r2SCAN+rVV10 predicts that a surface Mo atom (bonded to O and 10 Mo, and to O of the adsorbate; 1.2 Å below the adsorbate-free surface's top heavy atom; one of 2 alike) beside reacted MeSO3H (split into CH3O3S (on Mo) and H (on O)) on Mo(110)-(2×1) with 0.5 ML of O in threefold hollow sites (coverage 0.89 per nm²) (remark: other products may be lower) has a bond length Mo-O of 2.10 Å, a shortest bond length Mo-Mo of 2.61 Å, a longest bond length Mo-Mo of 3.21 Å and a bond length Mo-O (to the adsorbate) of 2.31 Å.

GGA-PBEsol predicts that a supported Al_4 cluster on θ-TaN(0001) terminated by a complete NH layer at the next N positions (lowest flat-lying form) (remark: an idealized termination) has a shortest Al-Al distance within the cluster of 2.76 Å, a shortest distance to a surface N atom of 1.93 Å, a net Bader charge on the cluster of 4.69 e, a net Hirshfeld spin moment on the cluster of 0.3 μB and an adhesion energy against the free cluster frozen in this shape (positive if bound) of 7.30 eV.

HSE06 hybrid DFT predicts that As on Si's site next to interstitial C in diamond cubic Si (Fd-3m) (net spin 1 μB at charge 0 and 0 μB at charge -1) (remark: it has rearranged away from the named sites; such barriers missed their lab check, and real ones can be far lower) has a classical capture barrier from the configuration-coordinate curves (electron capture at charge 0) of 0.14 eV, a Marcus capture barrier (electron capture at charge 0) of 0.13 eV and a Marcus capture barrier (hole capture at charge -1) of 1.38 eV.

r2SCAN+rVV10 predicts that the band of the bend of OH bonded to Hf (3 modes per cell) on hydroxylated monoclinic HfO2(-111), with 2.3 terminal OH and 2.3 bridging OH per nm² (1.3 nm² cell) (remark: not checked against measurements) has an infrared intensity (per cell, field normal to the surface) of 87 km/mol.

HSE06 hybrid DFT predicts that an N dangling bond (backed by two Si) near the interface of SiO2 on Si3N4 (model 2) (5.1 Å into the amorphous Si3N4 from interface 1) (remark: one site in one model; this method missed its lab check) has a vertical level above valence band of amorphous Si3N4 (charge 0 to -1) of 2.25 eV, a relaxation energy after the vertical transition (charge 0 to -1) of 1.16 eV, a vertical level above valence band of amorphous Si3N4 (charge -1 to 0) of 0.06 eV, a relaxation energy after the vertical transition (charge -1 to 0) of 1.03 eV and a mass-weighted displacement ΔQ between the charge states (0/-1) of 2.6 amu^½ Å.

r2SCAN+rVV10 predicts that an α-PbO2-type (TiO2)_8 cell with Sc occupying 2 and W occupying 1 of the Ti positions (lowest arrangement found, stress-free, space group P1) (remark: not checked against measurements; the α-PbO2-type cell's phonons weren't tested) has a shortest lattice constant of 4.633 Å, a middle lattice constant of 4.970 Å, a longest lattice constant of 5.558 Å, a volume per formula unit of 31.99 Å³ and a largest displacement from an ideal site of 0.25 Å.

LAK on r2SCAN geometries gives an O atom (bonded to 2 In, 1 Ga and 1 Zn; 3.76 Å from the defect) at interstitial H (charge +1; as a hydroxyl; nearest metals Zn at 2.3 Å, Zn at 2.3 Å, Zn at 2.6 Å, Zn at 2.6 Å and In at 2.8 Å) in amorphous InGaZnO4 (remark: such values missed their lab check; a learned potential made the glass) a quadrupole coupling C_Q of ¹⁷O of 2.24 MHz.

DFT-LDA predicts that strontium-doped HfO2 in the polar Pca2_1 phase, Sr on 6.25% of cation sites with compensating V_O on 3.12% of O sites ((001) film at 0% biaxial strain, one quasi-random Hf30Sr2O62 cell, single domain, axis 1 the long one and 3 along the polarization as counted from fluorite) (remark: not checked against measurements) has a piezoelectric constant d33,f of a clamped film (along its normal) of -4.06 pm/V.

RPBE//rev-vdW-DF2 predicts that CH2C(O)O(ads) → CH2(ads) + CO2(ads) on Ru(0001) (remark: not checked against measurements) has a reaction energy (each species adsorbed separately) of 0.34 eV.

r2SCAN+rVV10 gives an adatom of H on free-standing monolayer InSe (remark: the same atoms are lower as another defect; not checked against measurements) a binding energy of the free neutral atom to the sheet (positive if bound) of 0.63 eV.

HSE06 hybrid DFT predicts that a nearest-neighbor Sn_Si–V_O pair in alpha-quartz SiO2 (#154) (charge -1, spin 1/2, about C1 symmetry, nucleus: O with 2 Si at 1.60 to 1.64 Å, 3.5 Å from the atom with the most spin) has an isotropic ¹⁷O hyperfine coupling a of -32.4 MHz, an axial ¹⁷O hyperfine coupling b (A∥ = a + 2b) of -2.16 MHz, a quadrupole coupling eQVzz/h of ¹⁷O of -5.42 MHz, a field-gradient asymmetry η of 0.13, a net spin on the atom (in its Voronoi cell) of 0.014 electrons and a net s spin on the atom (in its PAW sphere) of 0.003 electrons.

r2SCAN meta-GGA gives cleavage through a sheet of Zr on Al sites in the (111) plane of Al (Fm-3m) (3.63 Zr per nm² or 1 per 4 primitive cells of the plane, neutral cell, cut between atomic planes 2.30 Å apart) a rigid separation energy (at a rigid opening of 2.2 Å) of 1.848 J/m² and a rigid separation energy (rigidly separated, far apart) of 2.065 J/m².

r2SCAN+rVV10 predicts that a Pca2_1 Hf0.5Zr0.5O2 (001) slab in vacuum (2 cation layers) (polar axis c, Hf and Zr in alternate planes, with 2 × (O replaced by 2 F) on each face per 26 Å² cell, faces named by its polarization as cut) (remark: not checked against measurements; the film left that phase as it relaxed, and what it became depends on the search) has an effective coordination number in cation layer 1 (counted from the polarization's positive face) of 6.9 and an effective coordination number in cation layer 2 (counted from the polarization's positive face) of 6.9.

DFT-LDA gives tetragonal (P42/nmc) HfO2 doped with Y on 6.25% of the cation sites, with compensating vacancies on 1.56% and uncompensated vacancies on 1.56% of the O sites (stress-free, one quasi-random Hf30Y2O62 cell) (remark: not checked against measurements; the atoms moved further after the cell was relaxed, which leaves some stress) a shortest edge of the pseudocubic cell of 5.017 Å, a middle edge of the pseudocubic cell of 5.027 Å and a longest edge of the pseudocubic cell of 5.085 Å.

HSE06 hybrid DFT gives La on Al's site in alpha-Al2O3 (R-3c) (charge +1, spin 1/2, about C1 symmetry, nucleus: Al with 6 O at 1.78 to 2.05 Å, 2.01 Å from the atom with the most spin) a quadrupole coupling eQVzz/h of ²⁷Al of 5.85 MHz, a field-gradient asymmetry η of 0.61, a net spin on the atom (in its Voronoi cell) of -0.007 electrons, a net s spin on the atom (in its PAW sphere) of -0.001 electrons, a net p spin on the atom (in its PAW sphere) of -0.003 electrons and a net d spin on the atom (in its PAW sphere) of -0.002 electrons.

B3LYP-D4/C-PCM gives the fourth transition state in the aqueous oxidation of the Ge-Si bond of Ge(SiH3)(OH)2-SiH3 (a cluster model of SiGe) by HO2⁻ (2 further explicit waters, etchant at 1 mol/L, multistep oxidation; at this point: Ge-O forms and O-O breaks) a Ge-Si distance (bond to the leaving group) of 2.826 Å, a magnitude of the imaginary frequency of 246 cm-1, a Ge-O distance (forming bond) of 2.593 Å and an angle between the forming bond and the bond to the leaving group of 37 degrees.

r2SCAN meta-GGA predicts that monoclinic (P21/c) Hf0.5Zr0.5O2 with Ce on 9.38% of the cation sites (stress-free, one quasi-random Zr15Hf14Ce3O64 cell) has a shortest edge of the pseudocubic cell of 5.184 Å, a middle edge of the pseudocubic cell of 5.224 Å and a longest edge of the pseudocubic cell of 5.365 Å.

rev-vdW-DF2//r2SCAN+rVV10 gives atomic H adsorbed on hydroxylated bixbyite In2O3(111), with 3.4 bridging OH per nm² (coverage 0.56 per nm²) (remark: not checked against measurements; a self-trapped state could be lower; the gap nearly closes, so it's sensitive to the cell and method) an adsorption energy (negative if bound) of -3.20 eV and an adsorption energy (against half a free H2 molecule) of -0.77 eV.

HSE06 (relaxed in HSE06) gives fluorine substituting for oxygen in amorphous indium gallium zinc oxide (In:Ga:Zn = 5:1:3) (at an O site originally bonded to Zn at 2.10 Å, In at 2.10 Å, In at 2.12 Å, In at 2.33 Å) (remark: a learned potential made the glass; not checked against measurements; one site in one model) a reaction energy of filling the O vacancy (negative if favourable) (from ½F2, charge 0 when empty and +1 when filled, Fermi level at the conduction band minimum) of -4.29 eV and a reaction energy of filling the O vacancy (negative if favourable) (from ½F2, charge +2 when empty and +1 when filled, Fermi level at the conduction band minimum) of -3.87 eV.

optB88-vdW//rev-vdW-DF2 predicts that CCHCH2CCCHCHC(ads) → CCH2CHC(ads) + CCHCHC(ads) on Rh(211) (remark: not checked against measurements) has a reaction energy (each species adsorbed separately) of 0.00 eV.

r2SCAN ΔSCF on r2SCAN+rVV10 geometries gives a surface Zn atom (bonded to 3 O, and to Cl of the adsorbate; 1.1 Å below the adsorbate-free surface's top heavy atom; one of 2 alike) beside the adsorbed product of the step O-H* + ZrCl4 → O-ZrCl3* + HCl on hydroxyl-covered wurtzite-type ZnO(0001) bearing 5.6 bridge-bonded OH groups per square nanometer (coverage 0.92 per nm²) (remark: its lab check passed, but had no case like this; the slab has an unscreened polarization field; the slab's own field lowers the top's lines by roughly 0.2 eV against the substrate's; the product may have lower forms) a core-level Zn 2p3/2 binding-energy shift (relative to the substrate's own line) of 0.48 eV and an initial-state part of the Zn 2p3/2 shift (relative to the substrate's own line) of 0.25 eV.

rev-vdW-DF2 predicts that Ta_4 on 2D hexagonal BN (monolayer) (lowest form found, unreacted with the surface) (remark: the same calculation in r2SCAN+rVV10 missed its lab check) has a binding energy per atom against isolated adatoms (positive if bound) of 4.04 eV, an energy to detach one atom as an isolated adatom of 4.57 eV, an energy per atom relative to the bulk metal of 3.52 eV, a binding energy per atom against free atoms (positive if bound) of 4.74 eV and an energy to split into adsorbed clusters of 2 and 2 atoms of 6.55 eV.

r2SCAN+rVV10 gives the reaction HfCp(NMe2)3 → C11H22HfN3* + H* (by C-H scission; HfCp(NMe2)3 = (cyclopentadienyl)tris(dimethylamido)hafnium) at a full inhibitor layer of ethanol (bound by EtOH → C2H5O* + ½ H2; 4.7 per nm²) on clean Cu(111) surface (1.48 nm² cell) (remark: not checked against measurements; the inhibitors move aside, over an unknown barrier) a transition-state energy (relative to the separated reactants) of 0.70 eV, an activation barrier (from the adsorbed state) of 1.27 eV and a shift of the transition-state energy by the inhibitor (inhibited less uninhibited surface, each at its best site) of 1.34 eV.

optB88-vdW//rev-vdW-DF2 predicts that the reaction CHCHC* → CHC* + CH* on Co/Si-terminated CoSi(100) (remark: not checked against measurements) has a reaction energy (each species adsorbed separately) of 0.71 eV.

r2SCAN+rVV10 with PBEsol's Born charges and ε∞ gives Pb/F co-substituted anatase TiO2 with 1 Pb on the Ti sublattice and 2 F on the O sublattice per 8 f.u. (lowest arrangement found, stress-free, space group P-42m, the ideal anatase cell's axes a ≤ b, single domain at 0 K and fixed strain) (remark: this method missed its lab check) a permittivity between fields of ±1 MV/cm (along b) of 47.2, a polarization induced by 1 MV/cm (along b) of 4.09 μC/cm² and an energy density stored at 1 MV/cm (along b) of 2.00 J/cm³.

r2SCAN meta-GGA gives regular Ga-O bond near the a-Al2O3/a-InGa3Zn2O8 interface (1.3 Å into the amorphous Al2O3 from interface 1, total charge 0, reaction: among the atoms of Ga-O + H2, a step that breaks H-H and forms O-H and Al-H) (remark: one path at one site in one model; a more direct path may be much lower; a higher saddle may be missing; only H's modes are counted; not checked against measurements) a zero-point correction to the forward barrier (with hydrogen) of 0.002 eV, a zero-point correction to the forward barrier (with deuterium) of 0.001 eV, a zero-point correction to the reverse barrier (with hydrogen) of -0.027 eV, a zero-point correction to the reverse barrier (with deuterium) of -0.019 eV, a zero-point correction to the reaction energy (with hydrogen) of 0.029 eV and a zero-point correction to the reaction energy (with deuterium) of 0.020 eV.

rev-vdW-DF2//r2SCAN+rVV10 gives the removal of one surface atom as NF3(g) on initially bare (100) surface of TiN after replacing 5.6 N per nm² with 3 F each (0.71 nm² cell) (remark: not checked against measurements; a rebuilt layer, which a real surface needn't reach; an upper bound) a removal energy (at the easiest site found, with any ligands taken from the surface) of 16.34 eV.

PBEsol on r2SCAN+rVV10 geometries predicts that N-for-O substitution at the (010)-plane 180° ferroelectric domain wall in o-phase (Pca2_1) Hf0.5Zr0.5O2 (with the tetragonal pattern kept and the polar layers in register, cations ordered in planes that alternate along c, at -2% biaxial strain across the polar axis, charge -1, defect at (0.25, 0.75, 0.25) of the non-polar parent's cell, 3-fold O site, one defect per 53 Å² of wall, wall moving with oxygen staying in its cation tetrahedron) (remark: not checked against measurements; the periodic cell distorts the wall's potential step; a lower state, in which the wall leaves or distant rows reverse, isn't counted; corrected for a drift in the clean cell's energy; uncorrected for its images' field, which can attract the wall) has a barrier for the wall to step through the defect (easier direction) of 0.006 eV and a barrier for the wall to step through the defect (harder direction) of 0.364 eV.

optB88-vdW//r2SCAN+rVV10 predicts that the reaction [CH3O3S]* + Hf(NMe2)4 → NMe2* + [CH3O3S]Hf(NMe2)3 (Hf(NMe2)4 = tetrakis(dimethylamido)hafnium) at a full inhibitor layer of methanesulfonic acid (bound by MeSO3H + NH2* → CH3SO3* + NH3; 3.4 per nm²), less one molecule per cell, on non-crystalline Si3N4 with 4.3 surface NH2 and 4.3 surface NH per square nanometer (1.16 nm² cell) (remark: not checked against measurements; an unconfirmed saddle; its edge-sharing tetrahedra may be unusually reactive; one patch of a glass that a learned potential made; the slab has a lower form) has a transition-state energy (relative to the separated reactants) of 0.62 eV and an activation barrier (from the adsorbed state) of 1.83 eV.

r2SCAN+rVV10 predicts that a supported Co_4 cluster on a graphene sheet (lowest form found, unreacted with the surface) (remark: this method missed its lab check) has a binding energy per atom against isolated adatoms (positive if bound) of 1.43 eV, an energy to detach one atom as an isolated adatom of 1.97 eV, a binding energy per atom against free atoms (positive if bound) of 2.24 eV and an energy to split into adsorbed clusters of 2 and 2 atoms of 1.98 eV.

HSE06 ΔSCF predicts that a Zr atom (bonded to 6 O at 2.01 to 2.45 Å; 2.2 Å from the defect's centre; 2.8 Å into the amorphous ZrO2 from the interface) at an O vacancy (charge 0; 1.7 Å into the amorphous ZrO2 from the interface) in a stack of bilayer of a-ZrO2 on top of a-Al2O3 (remark: atoms' shifts narrowly missed their lab check; one small model of the interface) has a core-level Zr 3d binding-energy shift (relative to the mean line inside the amorphous ZrO2 without the defect) of -0.50 eV.

r2SCAN meta-GGA gives a Hf atom (bonded to 5 O at 1.90 to 2.18 Å; 3.7 Å into the amorphous HfO2 from the electrode's outer plane) in a stack of amorphous HfO2 capacitor with TiN(001) electrodes (remark: one small model of the interface; the stack has a lower, rebuilt form) a Bader charge of Hf (ground state) of 2.66 e.